compound  symmetry  system  method  remark  result
Zr2Si  I4/mcm, #140  Cd_{Si}, with 12.5% cadmium  r2SCAN meta-GGA  -  DOS near EF (about ±0.4 eV) 0.645 states/eV per atom
Sn4GeSi9  Cm  neutral Sn vacancy (site 4 of 4), 42-atom cell  HSE06 hybrid DFT  doubtful: a label or description may not fit the structure that was computed  DOS near EF (about ±0.4 eV) 0.113 states/eV per atom
MoW4Ta  P21/m, #11  neutral W_{Ta}, 24-atom host supercell  DFT (PBEsol)  -  DOS near EF (about ±0.4 eV) 0.431 states/eV per atom
AgPtNb6  Pm-3, #200  -  HSE06 hybrid DFT  -  DOS near EF (about ±0.4 eV) 0.842 states/eV per atom
Al7CuNiPt3  Amm2, #38  neutral Vac_{Pt} (next to 7 Al and 1 Ni), 24-atom host supercell  r2SCAN+rVV10  -  DOS near EF (about ±0.4 eV) 0.380 states/eV per atom
ordered BaIn2.5Ga1.5  C222, #21  Cd_{In} (site 2 of 4), 1/15 substitution  vdW-DF2  -  DOS near EF (about ±0.4 eV) 0.326 states/eV per atom
CoAl6  P-1  -  vdW-DF3-opt2  -  DOS near EF (about ±0.4 eV) 0.416 states/eV per atom
Cu5Rh3  R-3m, #166  neutral N_{i}, 32-atom host supercell  DFT (PBEsol)  -  DOS near EF (about ±0.4 eV) 0.788 states/eV per atom
Sr2NiGe2  C2/m  neutral Ni vacancy, 30-atom cell  DFT-LDA  -  DOS near EF (about ±0.4 eV) 0.619 states/eV per atom
Al12Ga3Zn  P4/mmm, #123  neutral Vac_{Al} (site 4 of 5), 32-atom host supercell  r2SCAN+SOC  -  DOS near EF (about ±0.4 eV) 0.381 states/eV per atom
Pd3PtTe8  P-3m1, #164  Fe_{Pd} (site 2 of 2), 1/9 substitution  HSE06 hybrid DFT  -  DOS near EF (about ±0.4 eV) 0.316 states/eV per atom
CoAlSi  P21/m  Pd substituting for Co, 1 in 12  DFT-LDA  -  DOS near EF (about ±0.4 eV) 0.456 states/eV per atom
AlZn3Ca2  P63/mmc, #194  Mg_{Zn}, 1/18 substitution  r2SCAN+SOC  -  DOS near EF (about ±0.4 eV) 0.377 states/eV per atom
Cu2SbTe3  Cc  Cd substituting for Cu (site 1 of 2), 1 in 12  r2SCAN meta-GGA  -  DOS near EF (about ±0.4 eV) 0.455 states/eV per atom
orthorhombic CaVO3  Pnma  Cl substituting for O (5-fold site), 8.33% Cl  r2SCAN meta-GGA  -  DOS near EF (about ±0.4 eV) 0.202 states/eV per atom; spin polarisation near the Fermi level 97.68 %; total spin magnetic moment of the cell 5 μB
Ge2Si5C  Cm, #8  -  BEEF-vdW  -  DOS near EF (about ±0.4 eV) 0.067 states/eV per atom